First-principles data

With r2SCAN+D3(BJ), we obtain for a substitutional Sb impurity at the Se site (Sb_Se) (next to 1 Hf and 2 Ta) in monoclinic TiHf2TaSe8 in C2/m (1 in 24) a substitutional energy of 1.93 eV. With HSE06 hybrid DFT, we obtain for a substitutional Sb impurity at the Sn site (Sb_Sn) in trigonal La3RhAl3Sn2 in P31m (1 in 6) (remark: doubtful: it includes the strain energy of another functional's geometry) a substitutional energy of -0.50 eV. Calculations on a substitutional Pd impurity at the Pt site (Pd_Pt) (11-fold site) in tetragonal Pt5SnP in P4/mmm (1 in 20) with GGA-PBEsol yield a substitutional energy of -0.29 eV. With GGA-PBEsol, we obtain for a substitutional Pt impurity at the Si site (Pt_Si) in zinc silicate-II (1 in 4) a substitutional energy of 10.59 eV. Calculations on a substitutional Cl impurity at the O site (Cl_O) in triclinic Na2Ba2UO2S4 in P-1 (1 in 6) with PBEsol+D4 yield a substitutional energy of 2.50 eV. With r2SCAN+rVV10, we obtain for substitutional Pd (Pd_Ti) (11-fold site) in omega-titanium (1 in 36) a substitutional energy of -0.47 eV. Calculations on a substitutional Ga impurity at the Ge site (Ga_Ge) (site 5 of 5) in triclinic Ge5Si in P-1 (1 in 20) with MACE-MPA-0 (machine-learned potential) yield a substitutional energy of 0.12 eV. With optB88-vdW, we obtain for a substitutional Cd impurity at the Ca site (Cd_Ca) in tetragonal CaSc2Pt3 in P4/mmm (1 in 4) (remark: doubtful: it includes the strain energy of another functional's geometry) a substitutional energy of 1.10 eV. With r2SCAN+SOC, we obtain for a substitutional Si impurity at the W site (Si_W) in cubic WAl12 in Im-3 (1 in 4) a substitutional energy of 2.50 eV. Calculations on a substitutional Mn impurity at the Nb site (Mn_Nb) in trigonal Ti2NbRu6Al3 in P-3m1 (1 in 4) with r2SCAN meta-GGA yield a substitutional energy of 0.89 eV. With DFT-LDA, we obtain for P substituting for S in KN2O2SF5 in P21/m (1 in 4) (remark: doubtful: it includes the strain energy of another functional's geometry) a substitutional energy of -3.84 eV. Calculations on a substitutional Hf impurity at the Ta site (Hf_Ta) in tetragonal TaRuPd2 in P4/mmm (1 in 8) with WC (remark: doubtful: it includes the strain energy of another functional's geometry) yield a substitutional energy of -0.93 eV. Calculations on a substitutional Pt impurity at the Cu site (Pt_Cu) in cubic CuBC4N4 (copper(I) tetracyanoborate) in P-43m (1 in 4) with HSE06 hybrid DFT yield a substitutional energy of 2.43 eV. With HSE06 hybrid DFT, we obtain for a substitutional Ge impurity at the O site (Ge_O) in α-gallium oxide (1 in 24) a substitutional energy of 8.30 eV. With PET-MAD-S 1.6 (machine-learned potential), we obtain for a substitutional Zr impurity at the Y site (Zr_Y) in trigonal YSc2 in P-3m1 (1 in 9) a substitutional energy of 0.05 eV. With GGA-PBEsol, we obtain for a substitutional Pd impurity at the Cu site (Pd_Cu) (site 2 of 2) in hexagonal SrCu in P6_3/mmc (1 in 16) a substitutional energy of -0.97 eV. Calculations on a substitutional Er impurity at the Sc site (Er_Sc) in tetragonal Sc2AgSi2 in P4/mbm (1 in 12) with GGA-PBEsol yield a substitutional energy of 0.33 eV. Calculations on a substitutional Si impurity at the Sb site (Si_Sb) (site 2 of 2) in monoclinic Ga2Al2As3Sb in Cm (1 in 6) with r2SCAN meta-GGA (remark: doubtful) yield a substitutional energy of 0.58 eV. With r2SCAN meta-GGA, we obtain for a substitutional Si impurity at the Sb site (Si_Sb) (6-fold site) in a sheet of Bi2Sb2S3Se3 (1 in 12) (remark: doubtful: it includes the strain energy of another functional's geometry) a substitutional energy of -0.26 eV. With optB88-vdW, we obtain for C substituting for N in AgH3NBr in P21/m (1 in 12) (remark: doubtful: it includes the strain energy of another functional's geometry) a substitutional energy of 2.64 eV. With PET-OMat-S (machine-learned potential), we obtain for a substitutional Ge impurity at the Ga site (Ge_Ga) (site 2 of 2) in monoclinic Sc5Ga3 in C2/m (1 in 12) a substitutional energy of -0.86 eV. Calculations on C substituting for N (site 2 of 4) in SnSi2N4 in Cc (1 in 16) with MACE-MPA-0+D3(BJ) (machine-learned potential) yield a substitutional energy of 2.46 eV. With GGA-PBEsol, we obtain for a substitutional Cu impurity at the Cd site (Cu_Cd) in wurtz-stannite Ag2CdSiS4 (1 in 4) a substitutional energy of 1.19 eV. Calculations on Ti substituting for Hf in Hf4Mn in I4/m (1 in 20) with r2SCAN-L yield a substitutional energy of 0.00 eV.